{"compound": "Ti_Al at the Σ5 (310)[001] STGB of CsCl-type NiAl", "system": "Al substitutional site, 1.3 Å off the boundary plane, 1 solute/0.78 nm²", "method": "r2SCAN", "remark": "not checked against measurements", "segregation energy from a substitutional site in bulk NiAl (negative if bound) [eV]": 0.30}